First-principles data

r2SCAN with HSE06 band edges predicts that a beryllium-on-aluminum antisite in tetragonal Al<sub>2</sub>BeSiN<sub>4</sub> (I-42m, #121) (remark: further charges may be stable) has an emission width at 300 K (electron capture at charge 0) of 0.73 eV.